According to one-shot HSE06 on r2SCAN+rVV10 orbitals and geometries, an M-phase (P21/c) ZrO₂ (-101) film with 8 layers of metal ions and vacuum on both sides (surface oxygen replaced by fluorine (2 F per O), 1 O exchanged per side per 35 Å²) (remark: not checked against measurements) has a specific surface energy (mean of both faces, relative to the crystal and free HF and H2O at 0 K) of 0.1 J/m^2, a formation energy relative to bulk monoclinic P21/c and gas-phase HF and H₂O at 0 K of 37.5 meV per cation, a reaction energy relative to the bare film per O replaced by 2 F, consuming HF and releasing H₂O (negative if favorable) of -2.719 eV and an ionisation potential shift relative to the clean slab (measured from the bulk valence band maximum, averaged over the two faces) of 1.93 eV.
At the r2SCAN+rVV10 level, the removal of one surface atom as AlCl3(g) on AlN(10-10), with one NH2 on each top Al and one H on each top N, after adsorbing 6.5 HCl per nm² (0.93 nm² supercell) (remark: not checked against measurements; an upper bound) shows a removal energy at the easiest site found, with any ligands taken from the surface of 6.15 eV.
According to transition-state theory on RPBE//r2SCAN+rVV10, the reaction GeH4(g) + Cl* → H* + GeH3Cl(g) (exchange with a surface group; the two bonds swap partners) at a surface Si atom on Cl-covered Si(001)-2×1, with one Ge atom just under the site (2.36 nm² cell) (remark: not checked against measurements) has a log10 of the number of barrier crossings per second per free site from the gas at 1 Torr, 400 °C of -13.9, a log10 of the number of barrier crossings per second per free site from the gas at 1 Torr, 600 °C of -10.0, a log10 of the number of barrier crossings per second per free site from the gas at 1 Torr, 800 °C of -7.5 and a log10 of the number of barrier crossings per second per free site from the gas at 1 Torr, 1000 °C of -5.7.
According to r2SCAN, a Cu substitutional on Si in 4H-silicon carbide (at the h site of Si, total magnetic moment 3 μ_B for q = 0 and 2 μ_B for q = -1) (remark: such values missed their lab check) has an E_rel (q = 0, from the q = -1 geometry) of 0.24 eV, a Huang–Rhys factor in charge state 0, starting from the geometry of charge state -1 of 3.9, a ħω_eff, charge state q = 0, along the 0/-1 configuration coordinate of 48 meV, an E_rel (q = -1, from the q = 0 geometry) of 0.25 eV, a Huang–Rhys factor in charge state -1, starting from the geometry of charge state 0 of 3.9 and a ħω_eff, charge state q = -1, along the 0/-1 configuration coordinate of 50 meV.
According to HSE06-D3(BJ) on r2SCAN+rVV10 geometries, a single Ar atom on freestanding graphene with one O-substituted nanopore (six-carbon ring removed, all 6 rim C atoms replaced) (remark: r2SCAN+rVV10 missed its lab check on the few such cases measured) has an E(physisorbed system) − E(clean surface) − E(free adsorbate) of -0.109 eV.
According to RPBE//rev-vdW-DF2, the reaction SiH3OCH(CH2N(CH3)2)(CH3)* → SiH2OCH(CH2N(CH3)2)(CH3)* + H* on Ni/Si-terminated NiSi(010) (axes b < a < c) (remark: it probably has a faster way to split) has a TS energy vs. gas-phase reactant of 0.36 eV.
According to HSE06, a Mg substitutional on Y in bixbyite yttrium oxide (Wyckoff position 24d, 6 O neighbors, mean distance 2.28 Å, chemical potentials referenced to the elemental phases (Δμi = 0)) (remark: a hybrid suits this metal reservoir poorly; not checked against measurements) has an energy of defect formation with the Fermi level at the gap centre of 4.18 eV, an energetically most favorable charge state, Fermi level halfway between VBM and CBM of -1 e, a formation energy (charge +3, Fermi level at VBM) of 3.88 eV, a formation energy (charge +2, Fermi level at VBM) of 3.94 eV, a formation energy (charge +1, Fermi level at VBM) of 4.62 eV and a formation energy (charge -1, Fermi level at VBM) of 7.00 eV.
At the rev-vdW-DF2 level, C2H5 adsorbed on Al-terminated Al3Ti(110) shows a d(C_ads–Al_surf), shortest of 2.02 Å, a r_max(C–H), adsorbate-internal bonds of 1.11 Å and a d_C–C of the adsorbed species of 1.53 Å.
According to r2SCAN, an O atom (bonded to 3 In and 1 Zn; 2.88 Å from the defect) at interstitial H (charge -1; as H on metal; nearest metals In at 1.7 Å, In at 3.1 Å, In at 3.3 Å, Ga at 3.6 Å and Zn at 3.7 Å) in amorphous 3:1:2 indium-gallium-zinc oxide (remark: not checked against measurements; a learned potential made the glass; usually not the lowest form at this charge; without the cell's charged background, about 0.2 eV higher per unit of positive charge; with the core hole its sign may differ) has an initial-state O 1s core-level binding energy shift relative to the O average in the defect-free film of 0.08 eV and an O 1s BE shift (initial state only, same atom, defective minus pristine) of -0.30 eV.
According to LC-ωPBE-D3(BJ)/SMD//B3LYP-D4, F⁻-induced Si–Si bond scission in the silicon model cluster SiH₂F–SiH₃ in water (microsolvated by 3 extra waters, 1 mol/L etchant, associative route) (remark: this method missed its lab check) has a ΔG of the product complex vs. separated reactants (25 °C) of -90.8 kJ/mol.
According to ωB97M-V//ωB97X-D3(BJ), the gas-phase DEA reaction IrF₆ + e⁻ → IrF₅⁻ + F (remark: not checked against measurements; far from the other functionals; includes a large, rough spin-orbit shift) has a 0 K thermochemical threshold energy of -2.22 eV.
According to PBEsol, the band of the skeletal bend at Si bonded to C, two O and Si (mixed with the skeletal bend at CH2 bonded to two C; the lower in wavenumber of 2 such; one mode per cell) at the reacting site after the step Si-H* + Si(nPr)(OMe)3 → Si-Si(nPr)(OMe)2* + MeOH on Si(100)-(2×1), with one H on each dimer atom (1.2 nm² cell) (remark: not checked against measurements; the product may have lower forms; less sure, as it couples to atoms that were held; rough, from few k-points) has an infrared intensity per cell, sum of the two in-plane polarizations of 2.1 km/mol.
At the ωB97M(2) with measured sublimation enthalpies level, the reaction Ru(C6H6)(tmm)(g) + 17/6 chd(g) → Ru(s) + 23/6 C6H6(g) + 2 C2H4(g) + 11/6 H2(g) (chd: 1,3-cyclohexadiene, tmm: trimethylenemethane) (remark: the same calculation in ωB97M-V missed its lab check) shows a ΔrH(298 K) of -1.33 eV.
At the PBEsol level, Ru on Ga's site in wurtzite GaN in P63mc (charge +1) (remark: from a small supercell, whose images affect the defect strongly) shows a radial distance R of the 3 nearest N atoms from Ru of 1.94 Å, a spring constant along the Ru–N axis for each of the 3 nearest N atoms of 11.1 eV/Å², an interatomic distance r(Ru–N) to the 4th closest N atom of 1.99 Å and a k_stretch(Ru–N) for the 4th nearest N of 9.8 eV/Å².
At the RPBE ΔSCF on r2SCAN+rVV10 geometries level, an N atom (in C6H18HfN3; bonded to 2 C and Hf) of the adsorbed product of the step Hf(NMe2)4 → Hf(NMe2)3* + NMe2* on W(110) (clean surface) (adsorbed at an areal density of 0.88/nm²) (remark: not checked against measurements; the product may have lower forms; the hole is probably overscreened in this small cell; a charge-transfer final state, so the main line may lie higher) shows a N 1s XPS chemical shift vs. N bonded to 2 C and Hf in tetrakis(dimethylamido)hafnium vapor with the work function of the adsorbate-free surface added of -0.09 eV.
At the RPBE on r2SCAN geometries level, a recoiling O atom in HfO2 (monoclinic baddeleyite structure, axes a < b < c, β = 99°, bonded to 4 Hf, 192-atom cell at 0 K, kicked along [-1 0.34 0.28], 20° from pointing at a bonded neighbour, on a line that passes 0.7 Å from the Hf atom 2.0 Å ahead, one trajectory after a recoil of 29.7 eV) (remark: not checked against measurements) shows an excess energy of the relaxed damaged cell over the undamaged cell of 4.79 eV.